Simulation summary

formula	space group	method	remark	formation energy [eV per atom]
Y3Ni3Sn	Cmcm	HSE06	doubtful: it includes the strain energy of another functional's geometry	-0.55
LaCdPb	P6<sub>3</sub>mc	r2SCAN	-	-0.55
CS<sub>2</sub>	P4<sub>2</sub>/mnm	r2SCAN+D3(BJ)	-	0.21
TiV2Ga3	Cmmm	r2SCAN	-	-0.36
Sr<sub>3</sub>Ge<sub>2</sub>O<sub>7</sub>	I4/mmm	LAK	doubtful: it includes the strain energy of another functional's geometry	-2.60
TaP<sub>2</sub>	P6/mmm	RPA@r2SCAN	-	0.29
Zr<sub>2</sub>PtNiGe<sub>2</sub>	R3m	r2SCAN	-	-0.98
Cr3Al2C2	Cmmm	PBEsol	not the ground state	0.22